First-principles data

compound; system; theory; remark; solution energy (taking up rock-salt SrO and giving off monoclinic ZrO2) [eV per Sr]; change on doping in the vacuum-level step (face near the dopants minus far face) [eV]
unsupported 6-cation-layer ZrO2 (-111) slab cleaved from the monoclinic P21/c phase; clean surfaces, 1 Sr substituting for Zr and 1 O vacancy per 44 Å² cell, dopants in the subsurface (second) cation layer; LDA on r2SCAN+rVV10 geometries; not checked against measurements; 0.925; -0.17